Calculated properties

Q: What does r2SCAN-D4//ωB97X-D3(BJ) give for the dissociation of NClBr2 into NBr2 and Cl in the gas phase (remark: not checked against measurements)?
A: The dissociation energy at 0 K is 1.44 eV.

Q: What does PBE0-D3(BJ)//ωB97X-D3(BJ) give for the gas-phase dissociation EtSH → CH3CH2S + H (parent molecule: ethanethiol) (remark: not checked against measurements)?
A: The dissociation energy at 0 K is 3.55 eV.

Q: What does r2SCAN-D4//ωB97X-D3(BJ) give for the gas-phase dissociation MoO(acac) → Mo(acac) + O (acac: acetylacetonato) (remark: not checked against measurements; a ground state's spin is unsure)?
A: The dissociation energy at 0 K is 7.30 eV.

Task: estimate the PBE0-D3(BJ)//ωB97X-D3(BJ) result for the gas-phase dissociation guan → (CH3)2CHNC(N(CH3)2)NC(CH3)2 + H (parent molecule: the neutral radical of the N,N'-diisopropyl-2-dimethylamidoguanidinato ligand) (remark: not checked against measurements).
Answer: dissociation energy at 0 K 1.16 eV

Q: What does CCSD(T)//ωB97X-D3(BJ) give for the gas-phase dissociation GeH2Cl → GeH2 + Cl (remark: not checked against measurements)?
A: The dissociation energy at 0 K is 2.96 eV.

Q: What does r2SCAN-D4//ωB97X-D3(BJ) give for the gas-phase dissociation CF3COMe → CF3CO + CH3 (parent molecule: 1,1,1-trifluoroacetone) (remark: not checked against measurements)?
A: The dissociation energy at 0 K is 3.54 eV.

Q: What does CCSD(T)//ωB97X-D3(BJ) give for the loss of NH2 from AlCl(NH2)2 to give AlCl(NH2) in the gas phase (remark: not checked against measurements)?
A: The dissociation energy at 0 K is 4.60 eV.

Task: estimate the B2GP-PLYP-D3(BJ)//ωB97X-D3(BJ) result for the gas-phase dissociation ZnHEt → ZnEt + H (remark: not checked against measurements).
Answer: dissociation energy at 0 K 3.21 eV

Task: estimate the ωB97M-V//ωB97X-D3(BJ) result for the loss of OH from AlCl(OH)2 to give AlCl(OH) in the gas phase (remark: not checked against measurements).
Answer: dissociation energy at 0 K 5.51 eV

Task: estimate the ωB97M-V//ωB97X-D3(BJ) result for the gas-phase dissociation Ni(CNMe) → Ni + CNMe (CNMe: methyl isocyanide) (remark: not checked against measurements; unsure, as CCSD(T) disagrees; the double hybrid and the other functionals disagree).
Answer: dissociation energy at 0 K 1.23 eV

Q: What does PBE0-D3(BJ)//ωB97X-D3(BJ) give for the gas-phase dissociation GaH2(NMe2) → GaH(NMe2) + H (remark: not checked against measurements)?
A: The dissociation energy at 0 K is 3.34 eV.

Q: What does PBE0-D3(BJ)//ωB97X-D3(BJ) give for the gas-phase dissociation MeCHO → CH3CO + H (parent molecule: acetaldehyde) (remark: not checked against measurements)?
A: The dissociation energy at 0 K is 3.65 eV.